{"compound": "Pt2Ta", "space_group": "Immm", "method": "PET-MAD-S 1.6 (machine-learned potential)", "energy of formation [eV per atom]": -0.8}
{"compound": "La3NTeSe", "space_group": "P2_1/m", "method": "r²SCAN+SOC", "remark": "doubtful: it includes the strain energy of another functional's geometry", "energy of formation [eV per atom]": -1.8}
{"compound": "Al2In3N2P3", "space_group": "Imm2", "method": "HSE06", "energy of formation [eV per atom]": -0.3}
{"compound": "In2CuAg2Au3", "space_group": "Cm", "method": "vdW-DF3-opt1", "remark": "doubtful: it includes the strain energy of another functional's geometry", "energy of formation [eV per atom]": 0.0}
{"compound": "SnY2N", "space_group": "R-3m", "method": "PBEsol", "energy of formation [eV per atom]": -1.3}
{"compound": "GeO2", "space_group": "C2/m", "method": "SCAN+rVV10", "remark": "doubtful: it includes the strain energy of another functional's geometry", "energy of formation [eV per atom]": -1.9, "experiment": "GeO2 (phase not stated): formation enthalpy -580 kJ/mol, or -2.004 eV/atom (298 K)"}
{"compound": "MoV2Ge6", "space_group": "C222", "method": "BLYP", "remark": "doubtful: it includes the strain energy of another functional's geometry", "energy of formation [eV per atom]": 0.2}
{"compound": "Au2Sn3", "space_group": "R-3c", "method": "LDA", "remark": "doubtful: it includes the strain energy of another functional's geometry", "energy of formation [eV per atom]": -0.1}
{"compound": "NiCrP", "space_group": "Pnma", "method": "r²SCAN", "remark": "not the ground state; doubtful", "energy of formation [eV per atom]": -0.6}
{"compound": "MgCdZn2Te4", "space_group": "Pm", "method": "SevenNet-l3i5 (machine-learned potential)", "energy of formation [eV per atom]": -0.6}
{"compound": "AcOH", "space_group": "R-3m", "method": "HSE06", "remark": "doubtful: it includes the strain energy of another functional's geometry", "energy of formation [eV per atom]": -2.3}
{"compound": "CoVTa", "space_group": "P4/nbm", "method": "TM", "remark": "doubtful: it includes the strain energy of another functional's geometry", "energy of formation [eV per atom]": -0.1}
{"compound": "Pd8As2P", "space_group": "C2/m", "method": "SCAN+rVV10", "remark": "doubtful: it includes the strain energy of another functional's geometry", "energy of formation [eV per atom]": -0.4}
{"compound": "Pd3Ni2Co5Fe2", "space_group": "C2/m", "method": "PET-OMat-S (machine-learned potential)", "energy of formation [eV per atom]": 0.0}
{"compound": "AgTiZr", "space_group": "P4/nmm", "method": "r²SCAN", "energy of formation [eV per atom]": -0.1}
{"compound": "Pb8SeSTe6", "space_group": "P-1", "method": "PBEsol", "energy of formation [eV per atom]": -0.4}
{"compound": "NiFeB", "space_group": "Pnma", "method": "HSE06", "remark": "doubtful: it includes the strain energy of another functional's geometry", "energy of formation [eV per atom]": -0.2}
{"compound": "ilmenite (ferrous titanate)", "method": "PBEsol", "energy of formation [eV per atom]": -2.3, "experiment": "formation enthalpy -1237.6 kJ/mol (trigonal, 298 K)"}
{"compound": "In6N5As", "space_group": "P31m", "method": "MACE-MPA-0 (machine-learned potential)", "energy of formation [eV per atom]": 0.0}
{"compound": "Bi2P2TeS", "space_group": "Pmn21", "method": "HSE06", "remark": "doubtful: it includes the strain energy of another functional's geometry", "energy of formation [eV per atom]": 0.0}
{"compound": "beta-ZrSi", "space_group": "Cmcm", "method": "TM", "remark": "doubtful: it includes the strain energy of another functional's geometry", "energy of formation [eV per atom]": -1.1, "experiment": "ZrSi (phase not stated): formation enthalpy -154.9 kJ/mol"}
{"compound": "HfTiPt9In", "space_group": "I4/mmm", "method": "PBEsol", "energy of formation [eV per atom]": -0.8}
{"compound": "Pb3Se2Te", "space_group": "P-3m1", "method": "vdW-DF2", "remark": "doubtful: it includes the strain energy of another functional's geometry", "energy of formation [eV per atom]": -0.5}
{"compound": "Ga4AlZn2Ba", "space_group": "Immm", "method": "HSE06", "remark": "doubtful: it includes the strain energy of another functional's geometry", "energy of formation [eV per atom]": -0.2}